[r²SCAN] Na2SrI4 (C2/m): average Na-site bond length (4 nearest neighbors) = 3.156 Å
[r²SCAN] Na5CuO4 (C2/m): average Na-site bond length (4 nearest neighbors) = 2.299 Å
[HSE] Na2HgSiS3Te (Cm): average Na-site bond length (4 nearest neighbors) = 2.870 Å